First-principles data

Calculations on interstitial C at the metastable form of the coincidence interface of Si-terminated NiSi2(111) with N-terminated TiN(111) (one solute atom per 0.88 nm², with TiN strained -2.8% and -2.8% to fit a 7:12 surface-cell match at 10.9° rotation) with RPBE (remark: not checked against measurements; an idealized interface, with no sites tried inside the TiN; the clean interface may be only metastable) yield a segregation energy for the energetically preferred site, interstitial solute in bulk NiSi2 as reference (negative = stable segregation) of -2.17 eV.